Computed values

LaSi2TaO8 [I-4m2] | GGA-PBEsol | formation energy: -2.91 eV/atom